At the DFT (PBE) level, Cu3S2Se2V (No. 35) (remark: doubtful: it includes the strain energy of another functional's geometry) shows an energy of mixing from Cu3VSe4 and Cu3VS4 in the P-43m structure of -2.888 meV/atom.